In-Ga-O in the amorphous phase (In:Ga at. ratio 1:1), Ga atom (with a share of the trapped electrons; neighbours O at 1.86, 1.89 and 1.95 Å; nearest metal In at 2.95 Å; 1.62 Å from the defect) at an O vacancy (charge 0; the missing O was bonded to 2 In and 1 Ga; nearest metals Ga at 1.6 Å, In at 2.0 Å, In at 2.3 Å, In at 3.6 Å and In at 3.7 Å); r2SCAN meta-GGA (remark: not checked against measurements; a learned potential made the glass; with the core hole its sign may differ); initial-state chemical shift of the Ga 1s binding energy from its mean in the defect-free film 0.25 eV; ΔE$_B$(Ga 1s, initial state) with respect to the same site in the defect-free cell 0.33 eV
Ga-Zn-O in the amorphous phase (Ga:Zn at. ratio 5:1), Ga atom (bonded to 4 O; 3.36 Å from the defect) at an O vacancy with one H 2.4 Å away (charge -1; as H on metal; the missing O was bonded to 3 Ga; the metals nearest to the vacant site are Ga at 1.5 Å, Ga at 1.7 Å, Ga at 2.1 Å, Ga at 3.1 Å and Zn at 3.4 Å); r2SCAN meta-GGA (remark: not checked against measurements; a learned potential made the glass; metals trap two of the electrons; without the cell's charged background, about 0.2 eV higher per unit of positive charge; with the core hole its sign may differ); initial-state chemical shift of the Ga 1s binding energy from its mean in the defect-free film -0.06 eV; ΔE$_B$(Ga 1s, initial state) with respect to the same site in the defect-free cell -0.14 eV
amorphous In-Ga oxide (In:Ga = 1:5), Ga atom (bonded to 5 O; 3.87 Å from the defect) at interstitial H (charge -1; as a hydroxyl; nearest metals Ga at 2.4 Å, Ga at 2.7 Å, In at 2.7 Å, Ga at 2.8 Å and In at 3.2 Å); r2SCAN meta-GGA (remark: not checked against measurements; a learned potential made the glass; it may ionize in a larger cell; metals trap two of the electrons, and in HSE06 such forms are almost never as stable as charge +1; without the cell's charged background, about 0.2 eV higher per unit of positive charge; with the core hole its sign may differ); initial-state chemical shift of the Ga 1s binding energy from its mean in the defect-free film -0.41 eV; ΔE$_B$(Ga 1s, initial state) with respect to the same site in the defect-free cell -0.09 eV
amorphous 2:3:1 indium-gallium-zinc oxide, Ga atom (bonded to 5 O; 3.93 Å from the defect) (the higher in shift of 2 such) at an O vacancy holding one H (charge +1; as H on metal; the missing O was bonded to 2 Ga and 1 Zn; nearest metals Ga at 1.7 Å, Ga at 1.7 Å, Zn at 2.6 Å, Ga at 3.5 Å and Zn at 3.5 Å); r2SCAN meta-GGA (remark: not checked against measurements; a learned potential made the glass; includes a lasting rearrangement of the glass; without the cell's charged background, about 0.2 eV higher per unit of positive charge; with the core hole its sign may differ); initial-state chemical shift of the Ga 1s binding energy from its mean in the defect-free film -0.22 eV; ΔE$_B$(Ga 1s, initial state) with respect to the same site in the defect-free cell 0.20 eV
a-Ga$_2$O$_3$, Ga atom (bonded to 5 O; 3.90 Å from the defect) at an O vacancy with one H 2.6 Å away (charge -1; as H on metal; the missing O was bonded to 4 Ga; the metals nearest to the vacant site are Ga at 1.5 Å, Ga at 1.8 Å, Ga at 2.3 Å, Ga at 2.3 Å and Ga at 3.3 Å); r2SCAN meta-GGA (remark: not checked against measurements; a learned potential made the glass; metals trap two of the electrons; without the cell's charged background, about 0.2 eV higher per unit of positive charge; with the core hole its sign may differ); initial-state chemical shift of the Ga 1s binding energy from its mean in the defect-free film -0.30 eV; ΔE$_B$(Ga 1s, initial state) with respect to the same site in the defect-free cell -0.09 eV
Ga-Zn-O in the amorphous phase (Ga:Zn at. ratio 1:1), Ga atom (bonded to 4 O; 3.65 Å from the defect) at an O vacancy (charge 0; the missing O was bonded to 2 Ga and 1 Zn; nearest metals Ga at 1.5 Å, Ga at 1.6 Å, Zn at 2.3 Å, Zn at 3.3 Å and Ga at 3.6 Å); r2SCAN meta-GGA (remark: not checked against measurements; a learned potential made the glass; with the core hole its sign may differ); initial-state chemical shift of the Ga 1s binding energy from its mean in the defect-free film 0.26 eV; ΔE$_B$(Ga 1s, initial state) with respect to the same site in the defect-free cell 0.05 eV
In-Ga-O in the amorphous phase (In:Ga at. ratio 2:1), Ga atom (neighbours O at 1.87, 1.91, 1.93, 2.09 and 2.10 Å; nearest metal Ga at 2.95 Å), defect-free quenched configuration #4; r2SCAN meta-GGA (remark: not checked against measurements; a learned potential made the glass); initial-state chemical shift of the Ga 1s binding energy from its mean in the defect-free film 0.48 eV
In-Ga-O in the amorphous phase (In:Ga at. ratio 1:2), Ga atom (bonded to 4 O; 3.63 Å from the defect) at an O vacancy holding one H (charge +1; as H on metal; the missing O was bonded to 1 In and 2 Ga; nearest metals Ga at 1.9 Å, In at 2.3 Å, Ga at 2.5 Å, Ga at 2.8 Å and Ga at 3.5 Å); r2SCAN meta-GGA (remark: not checked against measurements; a learned potential made the glass; without the cell's charged background, about 0.2 eV higher per unit of positive charge; with the core hole its sign may differ); initial-state chemical shift of the Ga 1s binding energy from its mean in the defect-free film 0.34 eV; ΔE$_B$(Ga 1s, initial state) with respect to the same site in the defect-free cell 0.16 eV
amorphous In-Ga-Zn oxide (In:Ga:Zn = 1:4:1), Ga atom (bonded to 5 O; 3.12 Å from the defect) at interstitial H (charge -1; as a hydroxyl; nearest metals Zn at 2.4 Å, Ga at 2.5 Å, Zn at 2.6 Å, Ga at 2.6 Å and In at 3.1 Å); r2SCAN meta-GGA (remark: not checked against measurements; a learned potential made the glass; metals trap two of the electrons, and in HSE06 such forms are almost never as stable as charge +1; includes a lasting rearrangement of the glass; without the cell's charged background, about 0.2 eV higher per unit of positive charge; with the core hole its sign may differ); initial-state chemical shift of the Ga 1s binding energy from its mean in the defect-free film -0.31 eV; ΔE$_B$(Ga 1s, initial state) with respect to the same site in the defect-free cell 0.15 eV
Ga-Zn-O in the amorphous phase (Ga:Zn at. ratio 2:1), Ga atom (bonded to 5 O; 3.26 Å from the defect) at interstitial H (charge -1; as H on metal; nearest metals Ga at 1.5 Å, Zn at 2.4 Å, Ga at 2.5 Å, Ga at 2.9 Å and Ga at 3.3 Å); r2SCAN meta-GGA (remark: not checked against measurements; a learned potential made the glass; usually not the lowest form at this charge; without the cell's charged background, about 0.2 eV higher per unit of positive charge; with the core hole its sign may differ); initial-state chemical shift of the Ga 1s binding energy from its mean in the defect-free film 0.20 eV; ΔE$_B$(Ga 1s, initial state) with respect to the same site in the defect-free cell -0.05 eV
amorphous 3:2:1 indium-gallium-zinc oxide, Ga atom (bonded to 4 O; 3.68 Å from the defect) at an O vacancy holding one H (charge +1; as H on metal; the missing O was bonded to 1 In, 1 Ga and 2 Zn; nearest metals In at 2.0 Å, Zn at 2.1 Å, Zn at 2.3 Å, Ga at 2.5 Å and In at 3.6 Å); r2SCAN meta-GGA (remark: not checked against measurements; a learned potential made the glass; includes a lasting rearrangement of the glass; without the cell's charged background, about 0.2 eV higher per unit of positive charge; with the core hole its sign may differ); initial-state chemical shift of the Ga 1s binding energy from its mean in the defect-free film 0.36 eV; ΔE$_B$(Ga 1s, initial state) with respect to the same site in the defect-free cell -0.09 eV
Ga-Zn-O in the amorphous phase (Ga:Zn at. ratio 1:5), Ga atom (neighbours O at 1.82, 1.87 and 1.89 Å; H at 1.61 Å; nearest metal Ga at 2.75 Å; 1.61 Å from the defect) at an O vacancy holding one H (charge +1; as H on metal; the missing O was bonded to 1 Ga and 3 Zn; nearest metals Ga at 1.8 Å, Zn at 2.1 Å, Zn at 2.6 Å, Zn at 2.8 Å and Ga at 3.2 Å); r2SCAN meta-GGA (remark: not checked against measurements; a learned potential made the glass; without the cell's charged background, about 0.2 eV higher per unit of positive charge; with the core hole its sign may differ); initial-state chemical shift of the Ga 1s binding energy from its mean in the defect-free film 0.77 eV; ΔE$_B$(Ga 1s, initial state) with respect to the same site in the defect-free cell 0.56 eV
amorphous InGaZnO4 of low density (5.24 g/cm³), Ga atom (bonded to 4 O; 2.24 Å from the defect) at an O vacancy holding one H (charge -1; as H on metal; the missing O was bonded to 1 In, 1 Ga and 1 Zn; nearest metals Ga at 1.5 Å, Zn at 1.7 Å, In at 2.3 Å, Zn at 3.0 Å and Zn at 3.3 Å); r2SCAN meta-GGA (remark: not checked against measurements; a learned potential made the glass; it may ionize in a larger cell; metals trap two of the electrons, and in HSE06 such forms are almost never as stable as charge +1; without the cell's charged background, about 0.2 eV higher per unit of positive charge; with the core hole its sign may differ); initial-state chemical shift of the Ga 1s binding energy from its mean in the defect-free film -0.32 eV; ΔE$_B$(Ga 1s, initial state) with respect to the same site in the defect-free cell -0.16 eV
amorphous 2:1:1 indium-gallium-zinc oxide, Ga atom (bonded to 4 O; 3.75 Å from the defect) (the higher in shift of 2 such) at an O vacancy holding one H (charge -1; as H on metal; the missing O was bonded to 2 In and 1 Ga; nearest metals In at 2.0 Å, In at 2.1 Å, Ga at 2.1 Å, Zn at 2.7 Å and Zn at 3.2 Å); r2SCAN meta-GGA (remark: not checked against measurements; a learned potential made the glass; it may ionize in a larger cell; metals trap two of the electrons, and in HSE06 such forms are almost never as stable as charge +1; without the cell's charged background, about 0.2 eV higher per unit of positive charge; with the core hole its sign may differ); initial-state chemical shift of the Ga 1s binding energy from its mean in the defect-free film 0.38 eV; ΔE$_B$(Ga 1s, initial state) with respect to the same site in the defect-free cell 0.06 eV